According to vdW-DF3-opt1, PdNiSn2 (10-10) in P-3m1, #164 (13.9 Å film) has a vacuum work function of 4.40 eV.
According to r2SCAN meta-GGA, ordered Ba0.5Sr0.25Ca0.25 (1 1 0) in F-43m, #216 (13.3 Å film) has a vacuum work function of 2.54 eV.
At the r2SCAN meta-GGA level, a (110) film of TiNb (about 10 Å thick, with Al for the outermost Nb) shows a vacuum work function of 4.06 eV.
According to r2SCAN+SOC, Sc2Pd2Ag (1 0 0) in P4/mbm, #127 (7.3 Å film) has a vacuum work function of 3.33 eV.
At the DFT (PBEsol) level, RhCu4Zn5 (1 0 1) in P4/mmm, #123 (8.7 Å film) shows a vacuum work function of 4.37 eV.
According to vdW-DF-cx, InGa2N2As (0 1 0) in Imm2, #44 (7.3 Å film) (remark: doubtful) has a vacuum work function of 3.81 eV.
At the DFT (PBEsol) level, Sr2Ag (0 0 1) in Pnma, #62 (11.1 Å film) shows a vacuum work function of 2.59 eV.
According to DFT-LDA, ZrPt5Zn4 (1 1 0) in P4/mmm, #123 (8.2 Å film) has a vacuum work function of 4.49 eV.
According to r2SCAN+D3(BJ)-ATM, Au4CuGa (0 1 0) in Cmmm, #65 (5.4 Å film) (remark: doubtful: the k-mesh, or the interpolation on it, may be too coarse) has a vacuum work function of 4.67 eV.
At the DFT (PBEsol) level, CaF2-type nickel disilicide (3 1 1) (19.5 Å film) shows a vacuum work function of 4.93 eV. In experiments on NiSi2 (Fm-3m), the work function is 5.03 eV.
At the HSE06 hybrid DFT level, PtCu6 (10-11) in R-3m, #166 (6.9 Å film) shows a vacuum work function of 4.27 eV.
According to SG4, Co4NiAl5 (1 1 0) in P4/mmm, #123 (4.0 Å film) has a vacuum work function of 4.75 eV.